{"formula": "Zn₂Ag₃F₇", "sg": "I4/mmm, No. 139", "case": "under 8 GPa", "xc": "GGA-PBEsol", "conduction-band effective mass [mₑ]": 0.39}
{"formula": "Al₈W", "sg": "I4/mmm, No. 139", "xc": "DFT-LDA", "atomic volume [A^3/atom]": 15}